Calculated properties

Q: What does r²SCAN give for trigonal KLiMg11O10F4 [No. 164]?
A: The hole self-trapping energy is 0.76 eV and the separation between the STH level and the top of the valence band is 2.15 eV.

Task: estimate the r²SCAN+rVV10 result for monoclinic Ge [No. 12].
Answer: G 48 GPa and E 117 GPa
In experiments on Ge (Fd-3m), the shear modulus is 54.8 GPa and the Young's modulus is 131.6 GPa (isotropic aggregate from single-crystal elastic constants).

Q: What does r²SCAN+rVV10 give for orthorhombic ThTeSe [No. 62] (elements: metals)?
A: The lowest antisite pair formation energy is 7.78 eV.

Q: What does r²SCAN give for hexagonal NaB3C2N2 [No. 174]?
A: The formation energy from the elements is -0.8 eV per atom.

Task: estimate the r²SCAN result for a (313)-oriented surface of orthorhombic Pd6PtAu2Cd9 intermetallic [No. 65].
Answer: electron work function 4.5 eV

Task: estimate the r²SCAN result for monoclinic MgHf2Ti3N6 (magnesium hafnium titanium nitride) [No. 12].
Answer: theoretical band gap 0.0 eV

Q: What does r²SCAN+rVV10 give for SrSc2Hf4S12 [P-31m] (element: S)?
A: The surface V_S formation energy is 4.44 eV.

Q: What does r²SCAN give for Fe2CoRu [Fm-3m]?
A: The magnetic moment per atom is 2.2 μ_B/atom.